Computed values

MP2 (PySCF) predicts that GaF insertion into H₃Si-SiH₃ has a singlet-triplet energy gap ΔEST of the attacker of 391.60 kJ/mol.